Formula, Space group, Case, Functional, Remark, Result
CdGd3O, R-3m, -3% uniaxial strain along [0001], r²SCAN, -, V/N 22.3 Å³ per atom
CdSnCu₂O₄, Pmm2, -, MACE-MPA-0 (machine-learned potential), without LO-TO splitting, highest Γ-point phonon frequency 507 cm-1
BaAg₂SiS₃Se, Cmc2₁, -, MACE-MPA-0 (machine-learned potential), -, V/N 24.3 Å³ per atom
Hf4Ag3Au5, I4mm, -, r²SCAN, -, V/N 18.7 Å³ per atom